According to r²SCAN, orthorhombic perovskite magnesium metagermanate has a shear modulus of 128 GPa and a Young's modulus of 322 GPa.
At the r²SCAN level, orthorhombic La$_4$NiTi$_2$N$_7$ in Immm shows a shear modulus of 61 GPa and a Young's modulus of 159 GPa.
According to r2SCAN+rVV10, triclinic Na$_2$Cd$_{12}$Se$_2$S$_{13}$ in P1 has a shear modulus of 15 GPa and a Young's modulus of 42 GPa.
At the r2SCAN+U level, ThMo2Tc3O14 in R-3m shows a shear modulus of 44 GPa and a Young's modulus of 117 GPa.